DFT results

Task: estimate the Boltzmann equation in PET-MAD, on a structure that the potential relaxed and DFT didn't result for hexagonal CsMgH3 (cesium magnesium hydride) (P63/mmc) (temperature: 300).
Answer: κL,max/κL,min at 300 K (MLIP, BTE) 20.89, mean relative phonon linewidth at 300 K (BTE, machine-learning potential) 4.60 %, proportion of lattice thermal conductivity due to interband phonon tunnelling at 300 K (Boltzmann transport, machine-learned interatomic potential) 2.00 %, Γ_4ph/Γ_total of heat-carrying modes (300 K, BTE, ML potential) 11.0 % and phonon mean free path at which the normalized cumulative κL reaches 0.5 (BTE with an MLFF, T = 300 K) 22.7 nm